{"formula": "reaction Ir(MeCp)(cod)* → Ir(cod)* + (MeCp)* on Ir(211)", "case": "cod: 1,5-cyclooctadiene", "xc": "r2SCAN+rVV10//rev-vdW-DF2", "remark": "this method puts whole depositions too far uphill", "ΔE_rxn (species adsorbed separately) [eV]": -1.69}
{"formula": "amorphous In-Ga oxide (In:Ga = 2:1)", "case": "O atom (bonded to 3 In and 1 Ga; 3.15 Å from the defect) at interstitial H (charge +1; as a hydroxyl; nearest metals Ga at 2.4 Å, In at 2.4 Å, Ga at 2.6 Å, Ga at 2.6 Å and In at 2.8 Å)", "xc": "r2SCAN meta-GGA", "remark": "such values missed their lab check; a learned potential made the glass; includes a lasting rearrangement of the glass", "¹⁷O quadrupolar coupling constant C_Q [MHz]": -3.35, "EFG tensor asymmetry": 0.87}
{"formula": "reaction Ru(Me-amd)2* → Ru(Me-amd)* + Me-amd* on Al-terminated RuAl(100)", "case": "Me-amd: N,N'-dimethylacetamidinate", "xc": "r2SCAN+rVV10//rev-vdW-DF2", "remark": "this method puts whole depositions too far uphill", "ΔE_rxn (species adsorbed separately) [eV]": 0.10}
{"formula": "sinoite (Si2ON2)", "case": "Mg_Si center", "xc": "HSE06 hybrid DFT", "remark": "this charge state isn't settled", "distance between Mg and its nearest neighbor O in the -1 charge state [Å]": 1.82, "magnitude of the Mg displacement from its lattice site for defect charge -1 [Å]": 0.27, "distance between Mg and its nearest neighbor O in the -2 charge state [Å]": 1.84, "magnitude of the Mg displacement from its lattice site for defect charge -2 [Å]": 0.16}
{"formula": "amorphous 1:3:6 indium-gallium-zinc oxide", "case": "Zn atom (bonded to 4 O; 3.86 Å from the defect) at an O vacancy (charge +2; the missing O was bonded to 4 Zn; nearest metals Zn at 2.2 Å, Zn at 2.3 Å, Zn at 2.5 Å, Zn at 2.6 Å and Zn at 2.7 Å)", "xc": "r2SCAN meta-GGA", "remark": "not checked against measurements; a learned potential made the glass; without the cell's charged background, about 0.2 eV higher per unit of positive charge; with the core hole its sign may differ", "initial-state Zn 1s binding energy relative to the average for zinc in the defect-free film [eV]": -0.01, "initial-state ΔBE(Zn 1s) vs. the same atom without the defect [eV]": 0.26}
{"formula": "amorphous In-Ga-Zn oxide (In:Ga:Zn = 1:1:2)", "case": "O atom (bonded to 4 In; 3.65 Å from the defect) at an O vacancy (charge 0; the missing O was bonded to 2 In and 2 Zn; nearest metals Zn at 1.7 Å, In at 1.7 Å, In at 2.3 Å, Zn at 3.0 Å and Ga at 3.5 Å)", "xc": "HSE06 on r2SCAN geometries", "remark": "such values missed their lab check; a learned potential made the glass; the structure isn't a minimum in HSE06", "¹⁷O quadrupolar coupling constant C_Q [MHz]": -2.62}
{"formula": "polar orthorhombic (Pca21) HfO2", "case": "(011) film at +2% biaxial strain, uniform polarization reversal with oxygen crossing the cation planes, through Pbcm", "xc": "HSE06 on r2SCAN+rVV10 geometries", "calculated bandgap energy (at the transition state) [eV]": 5.93}
{"formula": "TiSi2", "sg": "Fddd", "case": "nitrogen atoms inserted at random interstitial positions, N_defects/N_sites = 11.9/100", "xc": "DFT (PBEsol)", "remark": "a cell changed shape, which a film might not allow", "RMS atomic displacement from lattice sites [Å]": 0.22, "largest principal strain against the perfect crystal at equal volume (in any cell, uncertain by up to 2 points) [%]": 4.5, "mean number of silicon neighbours around an interstitial": 2, "mean number of titanium neighbours around an interstitial": 1.4}
{"formula": "electron-induced fragmentation of a free Ni(NH2) molecule into a singly charged nickel cation, neutral NH2 and 2 outgoing electrons", "xc": "r2SCAN-D4//ωB97X-D3(BJ)", "remark": "not checked against measurements; the double hybrid and the other functionals disagree", "thermochemical threshold Eth(0 K) [eV]": 11.08}
{"formula": "Mg + S system (two neutral atoms in free space)", "case": "screened-to-unscreened ratio of the internuclear potential, for the lowest state found", "xc": "scalar-relativistic r2SCAN", "remark": "not checked against measurements", "ratio of the interatomic potential to the unscreened nuclear Coulomb repulsion at 0.4 Å": 0.135, "ratio of the interatomic potential to the unscreened nuclear Coulomb repulsion at 0.45 Å": 0.117, "ratio of the interatomic potential to the unscreened nuclear Coulomb repulsion at 0.5 Å": 0.0975, "ratio of the interatomic potential to the unscreened nuclear Coulomb repulsion at 0.6 Å": 0.0656, "ratio of the interatomic potential to the unscreened nuclear Coulomb repulsion at 0.7 Å": 0.0452, "ratio of the interatomic potential to the unscreened nuclear Coulomb repulsion at 0.8 Å": 0.0322}
{"formula": "a free-standing (001) film of 6 cation layers cut from tetragonal (P42/nmc) ZrO2", "case": "indexed on a 3.6 × 3.6 × 5.2 Å cell, at -3% biaxial strain, bare", "xc": "HSE06 on r2SCAN+rVV10 geometries", "remark": "not checked against measurements; the k-mesh can miss a band edge", "ionisation potential averaged over the two faces [eV]": 8.73, "depth of the conduction band minimum below the vacuum level, averaged over both faces [eV]": 3.39, "calculated bandgap energy (counting any surface states) [eV]": 5.35}
{"formula": "gas-phase reaction MoBr3 → MoBr2 + Br", "xc": "PBE0-D3(BJ)", "interatomic distance from molybdenum to the bromine atom of the leaving ligand in the reactant [Å]": 2.381, "total Wiberg-Mayer bond index to the leaving ligand": 1.00, "relaxed force constant (1/compliance constant) of the scissile bond [N/m]": 226, "total Bader charge of the departing ligand in the reactant complex [e]": -0.46, "vertical bond dissociation energy, electronic energy only [kJ mol⁻¹]": 340}